{"formula": "monoclinic ordered InP0.5As0.5", "sg": "Pm", "case": "Pm-type order, 56% pairs of dissimilar atoms", "xc": "BLYP", "remark": "doubtful: it includes the strain energy of another functional's geometry", "energy relative to the Pm order with 44% unlike pairs [meV/atom]": -1.706}